gas-phase electron–GaH2(OH) collision process yielding the GaH(OH)⁺ fragment ion, a neutral H atom and 2 free electrons
functional: B2GP-PLYP-D3(BJ)//ωB97X-D3(BJ)
remark: not checked against measurements
E_th (thermochemical, 0 K): 10.51 eV

OAc⁻ formation from Zn(OAc)2 by gas-phase DEA with loss of neutral Zn(OAc)
functional: r2SCAN-D4//ωB97X-D3(BJ)
remark: not checked against measurements
E_th (thermochemical, 0 K): 1.22 eV

the gas-phase dissociative ionization e⁻ + Mo(CO)4(PMe3) → Mo(CO)4 + PMe3⁺ + 2 e⁻
functional: r2SCAN-D4//ωB97X-D3(BJ)
remark: not checked against measurements
E_th (thermochemical, 0 K): 9.39 eV

the gas-phase ion-pair formation e⁻ + SnMe(vinyl) → Sn(vinyl)⁺ + CH3⁻ + e⁻
functional: CCSD(T)//ωB97X-D3(BJ)
remark: not checked against measurements
E_th (thermochemical, 0 K): 9.07 eV